Computed values

W_Cu substitutional defect at the Σ5(310)[001] STGB in fcc Cu, 0.20 nm² of GB area per W atom, stretched perpendicular to the GB plane at 0 K, in-plane lattice parameters fixed, bicrystal of 40 sites, 3.6 Å minimum width, GBs 12 Å apart, strain measured from the undoped bicrystal length, tension taken as positive by RPBE => normal stress at 18% strain 16.3 GPa, normal stress at 18.75% strain 16.6 GPa